Computed values

According to r2SCAN, a (11-20)-oriented trigonal NaLiCuF$_6$ surface [P312] (5.0 Å slab) has a maximum atom-resolved spin moment of 0.545 Bohr magnetons.